epsilon-Ti₂N in P4₂/mnm, +0.8% uniaxial strain along [110] by DFT-PBEsol → EPC constant λ 0.324, 300 K electron mean free path 6.209 nm